{"formula": "La6SbTe3S2", "sg": "No. 12", "case": "(010) slab, slab thickness = 19.6 Å", "xc": "DFT-PBEsol", "work function φ [eV]": 2.52}
{"formula": "ZrIn6", "sg": "No. 225", "case": "Ag at the In position (AgIn), sublattice concentration 1/24", "xc": "DFT-r2SCAN", "unit-cell parameter a [angstrom]": 8.853, "⟨d⟩ from the doped site to its 10 NNs [angstrom]": 3.075, "change in average atomic volume [%]": -1.435}
{"formula": "Rb2CdPb", "sg": "No. 63", "case": "In at the Pb position (InPb), sublattice concentration 1/8", "xc": "DFT-PBEsol", "remark": "doubtful: the moment doesn't fit the electron count, so bands are partly filled on this k-mesh", "total spin moment per cell [μB]": 0.768, "maximum atom-resolved spin moment [μB]": 0.100}
{"formula": "NbRuP", "sg": "Pnma", "case": "(001) surface, 10.7 Å film", "xc": "DFT (LDA)", "mean density of states in a window of roughly ±0.2 eV centred on E_F [states/eV per atom]": 0.665}
{"formula": "Ga3AlP3As", "sg": "No. 6", "case": "Ge at the Al position (GeAl), sublattice concentration 1/4", "xc": "DFT-r2SCAN", "unit-cell parameter a [angstrom]": 6.391, "b-axis lattice constant [angstrom]": 3.898, "lattice constant c [angstrom]": 6.753, "⟨d⟩ from the doped site to its 4 NNs [angstrom]": 2.447, "change in average atomic volume [%]": 0.515}
{"formula": "marcasite-type OsTe2", "case": "(010) slab, slab thickness = 6.4 Å", "xc": "DFT-HSE06", "computed smallest valence-to-conduction band gap at the same k-point [eV]": 0.561}
{"formula": "Sc5NO5", "sg": "No. 12", "case": "neutral Sc vacancy defect (VSc) (site 1 of 3), 33 atoms per supercell", "xc": "vdW-DF3-opt1", "mean density of states in a window of roughly ±0.4 eV centred on E_F [states/eV per atom]": 0.205}
{"formula": "Ti3NbCo8", "sg": "No. 8", "case": "neutral Ti vacancy defect (VTi) (next to 12 Co, 3 Nb and 1 Ti), 36 atoms per supercell", "xc": "DFT-r2SCAN", "mean density of states in a window of roughly ±0.4 eV centred on E_F [states/eV per atom]": 1.319}
{"formula": "TaWN2", "sg": "P3m1", "case": "Se substituting for N (next to 4 W), 6.25% Se", "xc": "AM05", "remark": "doubtful: the cells may differ in a second way, such as a distortion that only some of them made, so their differences needn't come from the stated change", "mean density of states in a window of roughly ±0.4 eV centred on E_F [states/eV per atom]": 0.406}
{"formula": "Mg3Cd5S6Se2", "sg": "No. 8", "case": "neutral Li at an interstitial site (Li_i), 32 atoms per supercell", "xc": "DFT-r2SCAN", "computed largest energy gap near the Fermi level [eV]": 1.916, "computed E_LUMO − E_HOMO [eV]": 0.000}
{"formula": "La2STe2", "sg": "No. 36", "case": "Se at the Te position (SeTe) (10-fold site), sublattice concentration 1/12", "xc": "PET-OMat-S+D3(BJ) (machine-learned potential)", "energy of substitution [eV]": -0.66}
{"formula": "CoNi5", "sg": "P2/m", "case": "(001) surface, 12.0 Å film", "xc": "PBEsol+DMFT", "largest persistent d-electron local moment in the paramagnet [μB]": 1.213, "highest instantaneous on-site magnetic moment of the d electrons [μB]": 1.731, "effective mass enhancement": 2.700}
{"formula": "BaPbF6", "sg": "R-3m", "case": "neutral F vacancy, 24-atom cell", "xc": "r2SCAN+rVV10", "total spin moment per cell [μB]": 1, "maximum atom-resolved spin moment [μB]": 0.169}
{"formula": "MgRhIn2", "sg": "No. 63", "case": "(001) slab, slab thickness = 4.2 Å", "xc": "DFT-r2SCAN", "work function φ [eV]": 3.70}
{"formula": "Sc3Ru2In3", "sg": "No. 157", "case": "neutral In self-interstitial (In_i), 24-site supercell, all Δμ = 0 relative to the elemental phases", "xc": "DFT-HSE06", "remark": "doubtful: it includes the strain energy of another functional's geometry", "ΔE_f [eV]": 1.70}
{"formula": "CoNi2Cu", "sg": "No. 123", "xc": "PET-OMat-S (machine-learned potential)", "E_form [eV atom⁻¹]": 0.01}
{"formula": "Sc5SiTe4", "sg": "No. 87", "case": "(100) slab, slab thickness = 9.1 Å", "xc": "DFT-PBEsol", "E_surf [J m-2]": 0.90}
{"formula": "Lu4Se3S", "sg": "Pm-3m", "xc": "DFT (LDA)", "remark": "doubtful: it includes the strain energy of another functional's geometry", "E_form [eV atom⁻¹]": -1.74}
{"formula": "YZrBi", "sg": "No. 139", "case": "(100) slab, slab thickness = 8.5 Å", "xc": "HSE03+SOC", "work function φ [eV]": 3.65}
{"formula": "Mg2Au3Ag4", "sg": "C2/m", "xc": "HSEsol", "mean density of states in a window of roughly ±0.4 eV centred on E_F [states/eV per atom]": 0.234}
{"formula": "SrCa2ZnN", "sg": "No. 123", "case": "neutral Zn vacancy defect (VZn), 30-site supercell, all Δμ = 0 relative to the elemental phases", "xc": "BEEF-vdW", "remark": "doubtful: it includes the strain energy of another functional's geometry", "ΔE_f [eV]": 0.71}
{"formula": "Sr3Al2As4", "sg": "No. 15", "case": "Ni at the Al position (NiAl), sublattice concentration 1/8", "xc": "DFT-HSE06", "computed E_LUMO − E_HOMO [eV]": 0.416, "total spin moment per cell [μB]": 1, "maximum atom-resolved spin moment [μB]": 1.218}
{"formula": "Ca2Au2PSb", "sg": "P3m1", "case": "neutral Ca vacancy (site 1 of 2), 24-atom cell, from the pure elements", "xc": "r2SCAN+SOC", "remark": "doubtful: it includes the strain energy of another functional's geometry", "ΔE_f [eV]": 3.33}
{"formula": "Ti6Co5Ir", "sg": "No. 71", "xc": "DFT-r2SCAN", "mean density of states in a window of roughly ±0.4 eV centred on E_F [states/eV per atom]": 0.639, "near-E_F spin polarization [%]": 65.09, "maximum atom-resolved spin moment [μB]": 1.467}
{"formula": "Sc2InAlN4", "sg": "No. 99", "case": "(110) slab, slab thickness = 8.9 Å", "xc": "DFT-r2SCAN", "CBM depth below vacuum [eV]": 2.67}
{"formula": "Sc4Pt2AuAg", "sg": "No. 166", "case": "(11-20) slab, slab thickness = 7.0 Å", "xc": "DFT-HSE06", "computed energy gap [eV]": 0.00}
{"formula": "Mg5Zr3Ta", "sg": "No. 44", "xc": "DFT-PBEsol", "mean density of states in a window of roughly ±0.4 eV centred on E_F [states/eV per atom]": 0.707, "G_Hill [GPa]": 32.49, "Hill Young's modulus E_H [GPa]": 82.71, "highest zone-center phonon frequency of the computed cell [cm^-1]": 250.4, "E_mix (ref. Mg5Zr4 and Mg5Ta4, both I4/mmm) [meV atom⁻¹]": 10.00, "Poisson's ratio ν_H in the Hill approximation": 0.273}
{"formula": "Sr2SnO4", "sg": "P42/ncm", "case": "Rh substituting for Sr, 1 in 8", "xc": "DFT-r2SCAN", "total spin moment per cell [μB]": 1}
{"formula": "TeO3", "case": "sheet", "xc": "DFT-r2SCAN", "E_vac − E_VBM [eV]": 9.63}
{"formula": "Fe6Co4PdNi", "sg": "No. 99", "case": "Mn at the Co position (MnCo) (next to 5 Co and 8 Fe), 25% Mn doping", "xc": "DFT-HSE06", "mean density of states in a window of roughly ±0.4 eV centred on E_F [states/eV per atom]": 0.327, "near-E_F spin polarization [%]": -32.19, "total spin moment per cell [μB]": 29.53, "maximum atom-resolved spin moment [μB]": 3.876}
{"formula": "Pd2Cu2Sn", "sg": "C2/m", "case": "(001) surface, 13.6 Å film", "xc": "DFT-PBEsol", "E_surf [J m-2]": 1.71}
{"formula": "ZrTiC2", "sg": "R-3m", "case": "(11-20) surface, 6.4 Å film", "xc": "DFT-r2SCAN", "mean density of states in a window of roughly ±0.2 eV centred on E_F [states/eV per atom]": 0.169}